Computed values

| crystal | space group | theory | result |
|---|---|---|---|
| InNiBa | No. 12 | DFT (r2SCAN) | shortest Ni–Ni bond length 2.53 angstrom; nearest-neighbour bond length d(Ni–In) 2.58 angstrom; nearest-neighbour bond length d(Ba–Ni) 2.99 angstrom |
| KAg2NpBr8 | P-1 | r2SCAN+rVV10 | nearest-neighbour bond length d(Ag–Br) 2.59 angstrom; nearest-neighbour bond length d(Np–Br) 2.76 angstrom; nearest-neighbour bond length d(K–Br) 3.29 angstrom |
| Gd2S3-type Y2O3 | Pnma | DFT (r2SCAN) | nearest-neighbour bond length d(Y–O) 2.23 angstrom |
| ScCeTl2Se4 | No. 10 | r2SCAN+rVV10 | nearest-neighbour bond length d(Sc–Se) 2.75 angstrom; nearest-neighbour bond length d(Ce–Se) 2.94 angstrom; nearest-neighbour bond length d(Tl–Se) 3.21 angstrom |
| Zn3PdLa4 | No. 123 | DFT (r2SCAN) | nearest-neighbour bond length d(La–Pd) 3.18 angstrom; nearest-neighbour bond length d(La–Zn) 3.23 angstrom |
| Sc3YO | No. 14 | DFT (r2SCAN) | nearest-neighbour bond length d(Sc–O) 2.19 angstrom; shortest Y–Y bond length 3.31 angstrom |
| Nb14TaZr | No. 65 | DFT (r2SCAN) | shortest Nb–Nb bond length 2.78 angstrom; nearest-neighbour bond length d(Ta–Nb) 2.89 angstrom; nearest-neighbour bond length d(Zr–Nb) 2.89 angstrom |
| HgCdS4C4N4 | No. 82 | DFT (r2SCAN) | nearest-neighbour bond length d(C–N) 1.17 angstrom; nearest-neighbour bond length d(C–S) 1.64 angstrom; nearest-neighbour bond length d(Cd–N) 2.18 angstrom; nearest-neighbour bond length d(Hg–S) 2.60 angstrom |
| Ag3FrO2 | No. 164 | r2SCAN+rVV10 | nearest-neighbour bond length d(Ag–O) 2.07 angstrom; nearest-neighbour bond length d(Fr–O) 3.53 angstrom |
| VSbS4 | No. 12 | r2SCAN+rVV10 | nearest-neighbour bond length d(V–S) 2.43 angstrom; nearest-neighbour bond length d(Sb–S) 2.52 angstrom |
| ZrCuLa2O6 | No. 11 | r2SCAN+U | nearest-neighbour bond length d(Cu–O) 1.98 angstrom; nearest-neighbour bond length d(Zr–O) 2.08 angstrom; nearest-neighbour bond length d(La–O) 2.35 angstrom |
| Ga2Cr5V | No. 115 | DFT (r2SCAN) | shortest Cr–Cr bond length 2.28 angstrom; nearest-neighbour bond length d(V–Cr) 2.29 angstrom; nearest-neighbour bond length d(Cr–Ga) 2.56 angstrom |
| AgLuCsSe3 | No. 63 | r2SCAN+rVV10 | nearest-neighbour bond length d(Ag–Se) 2.57 angstrom; nearest-neighbour bond length d(Lu–Se) 2.81 angstrom; nearest-neighbour bond length d(Cs–Se) 3.60 angstrom |
| TiSb2 | No. 140 | DFT (r2SCAN) | shortest Sb–Sb bond length 2.87 angstrom; shortest Ti–Ti bond length 2.90 angstrom |
| SrNi2In | Pmma | DFT (r2SCAN) | shortest Ni–Ni bond length 2.50 angstrom; nearest-neighbour bond length d(Ni–In) 2.63 angstrom; nearest-neighbour bond length d(Sr–Ni) 2.84 angstrom |
| AgBi2InSe5 | Cmc21 | r2SCAN+rVV10 | nearest-neighbour bond length d(Ag–Se) 2.60 angstrom; nearest-neighbour bond length d(In–Se) 2.68 angstrom; nearest-neighbour bond length d(Bi–Se) 2.71 angstrom |
| GaTi4GeN2 | No. 187 | DFT (r2SCAN) | nearest-neighbour bond length d(Ti–N) 2.08 angstrom; nearest-neighbour bond length d(Ti–Ge) 2.69 angstrom; nearest-neighbour bond length d(Ti–Ga) 2.77 angstrom |
| InMg3Ba4 | No. 123 | DFT (r2SCAN) | nearest-neighbour bond length d(Ba–In) 3.68 angstrom; nearest-neighbour bond length d(Ba–Mg) 3.77 angstrom |
| Zn2Pd3Ni | No. 65 | DFT (r2SCAN) | nearest-neighbour bond length d(Ni–Pd) 2.57 angstrom; nearest-neighbour bond length d(Pd–Zn) 2.59 angstrom |
| Ca2Ag2F7 | C2/m | DFT (r2SCAN) | nearest-neighbour bond length d(Ag–F) 2.12 angstrom; nearest-neighbour bond length d(Ca–F) 2.22 angstrom |
| PaKTe2 | No. 166 | r2SCAN+rVV10 | nearest-neighbour bond length d(Pa–Te) 3.14 angstrom; nearest-neighbour bond length d(K–Te) 3.46 angstrom |
| PdSnTe | P213 | DFT (r2SCAN) | nearest-neighbour bond length d(Pd–Sn) 2.71 angstrom; nearest-neighbour bond length d(Pd–Te) 2.73 angstrom |
| Rh5BaSi3 | No. 63 | DFT (r2SCAN) | nearest-neighbour bond length d(Rh–Si) 2.33 angstrom; nearest-neighbour bond length d(Ba–Si) 3.41 angstrom |
| Pu3HgRb2O12 | No. 2 | r2SCAN+U | nearest-neighbour bond length d(Pu–O) 1.77 angstrom; nearest-neighbour bond length d(Hg–O) 2.01 angstrom; nearest-neighbour bond length d(Rb–O) 2.87 angstrom |